Simulation summary

Formula, System, Method, Remark, Configuration-coordinate difference ΔQ between the q = +2 and q = +1 equilibrium geometries [amu^½ Å], "max. atomic displacement, +2/+1 [Å]"
monoclinic hafnium oxide, "C-for-O substitution, on O bonded to 3 Hf at 2.08 Å on average, magnetization 0 μB per cell at charge +2 and 1 μB per cell at charge +1, not the lowest-energy form at charge +2", HISS, one charge is never the lowest (negative U); the spin is unsure; a lower electronic state was found, 2.59, 0.17